Calculated properties

monoclinic P3SbTi (space group Pm, No. 6) / PBEsol+DMFT / largest long-lived d-shell local moment in the paramagnetic state: 0.202 μB / maximum instantaneous local moment of a d shell: 1.617 μB / m*/m_band: 1.143
monoclinic AsNO (space group Cc, No. 9) / vdW-DF2 / V/N: 16.2 Å^3/atom
(11-20)-oriented trigonal As2Cd2Ra surface (space group P-3m1, No. 164), d_slab = 4.5 Å / DFT (r2SCAN) / E_vac − E_CBM: 2.80 eV
AlNiRhY2, (100)-cut slab, ~8 Å thick, indexed on the ordered crystal's axes, outermost Al replaced by Zn / DFT (PBEsol) / vacuum work function: 3.50 eV